Computed values

SrNi2Ga3 [P6/mmm, No. 191] by MS0 -> volume 17 Å³ per atom
ordered Sn0.6Si0.1Ge0.3 [R3m, No. 160] by HISS -> volume 29 Å³ per atom
KLi5F6 [C2/m, No. 12] by hybrid DFT (HSE06) -> volume 10 Å³ per atom
TiTaNbRu3 [P4mm, No. 99] by MACE-MPA-0 (machine-learned potential) -> volume 16 Å³ per atom